Calculated properties

compound; symmetry; case; theory; remark; electron band mass [m0]
clinopyroxene MgGeO3; C2/c; at 3 GPa; DFT (PBE); -; 0.35
ordered KCd0.5Zn0.5P; P-6m2; -; DFT (PBEsol); doubtful: the gap is so narrow that the bands may be inverted; 0.07
W2AlCuO8; C2/c; -; DFT (PBEsol); -; 1.54
ordered Ga0.8Al0.2P; Cm; -1% biaxial strain in the (001) plane; DFT (PBEsol); doubtful; 0.32